DFT results

compound & symmetry & case & experiment & theory & remark & highest phonon wavenumber at q = 0 (without LO–TO splitting) [1/cm] \\
\hline
Zn$_{2}$AuTi & No. 216 & - & - & DFT-PBEsol & without LO-TO splitting & 219 \\
CsGaAsH & P3m1 & - & - & DFT-PBEsol & without LO-TO splitting & 1618 \\
rutile SnO$_{2}$ & - & under uniaxial strain of -3% in the [001] direction & unstrained SnO2 (rutile, P42/mnm): highest zone-centre phonon = 776 cm⁻¹ (B2g Raman) & rigid-ion Morse (force field) & without LO-TO splitting & 865 \\
InSrF$_{6}$ & No. 225 & lattice parameters set to CaInF$_{6}$ values & - & DFT-PBEsol & without LO-TO splitting & 575 \\
Hf$_{3}$N$_{4}$ & No. 12 & (001) biaxial strain, ε = -0.75% & - & DFT (r2SCAN) & without LO-TO splitting & 773 \\
Ir$_{4}$Fe & No. 166 & - & - & DFT-PBEsol & without LO-TO splitting & 284 \\
ScZrN2 & P4/mmm & -1.5% uniaxial strain along [110], other dimensions held & - & DFT (r2SCAN) & without LO-TO splitting & 542 \\
LiZrIrSn & F-43m & - & - & PET-MAD-S 1.6 (machine-learned potential) & without LO-TO splitting & 349 \\
Mo2IrRh & P4/mmm & - & - & DFT (r2SCAN) & without LO-TO splitting & 202 \\
Ga$_{2}$CuLiSe$_{2}$S$_{2}$ & No. 5 & (010) biaxial strain, ε = +2.4% & - & PET-OMat-S+D3(BJ) (machine-learned potential) & without LO-TO splitting & 410 \\
Ag$_{3}$Na$_{3}$Sb$_{2}$ & No. 166 & under uniaxial strain of +2% in the [0001] direction & - & DFT-PBEsol & without LO-TO splitting & 223 \\
SnPb$_{2}$MgTe$_{4}$ & No. 12 & - & - & DFT-PBEsol & without LO-TO splitting & 178 \\